Calculated properties

Compound; Case; Theory; Remark; ΔE_vac (P+ surface minus P− surface) [eV]
Pca2_1 Hf₀.₅Zr₀.₅O₂ (100) slab in vacuum (6 cation layers); polar axis c, Hf and Zr in alternate planes, with 1 HCl taken up on each face per 26 Å² cell; LDA on r²SCAN+rVV10 geometries; "not checked against measurements; sensitive to the arrangement of H"; -0.19
Pca2_1 HfO₂ (001) slab in vacuum (8 cation layers); polar axis c, with 2 H2O taken up on each face per 26 Å² cell, faces named by its polarization as cut; PBEsol on r²SCAN+rVV10 geometries; "not checked against measurements; the film left that phase as it relaxed, and what it became depends on the search; sensitive to the arrangement of H"; -0.45
Pca2_1 ZrO₂ (101) slab in vacuum (8 cation layers); polar axis c, with 1 H2O taken up on each face and 1 × (H⁺ taken off on the positive face and H⁺ added on the negative face) per 37 Å² cell; LDA on r²SCAN+rVV10 geometries; "not checked against measurements; sensitive to the arrangement of H"; -0.37